DFT results

crystal, space group, system, theory, "static permittivity, as AMSET was given it", polar phonon's effective energy [meV]
MgCdZn2Te4, I-4, "temperature: 900, bands: hse06, carriers: holes, doping: 19", phonons at Γ and the response to a field (r2SCAN+rVV10), 9.5, 25
K5AuI4, "I4/mmm, no. 139", -, phonons at Γ and the response to a field (r2SCAN+rVV10), 5.1, 16
Mg2PN3, Cmc21, -, phonons at Γ and the response to a field (r2SCAN+rVV10), 9.2, 91
MgZnO2, "P3m1, no. 156", -, phonons at Γ and the response to a field (r2SCAN), 7.2, 77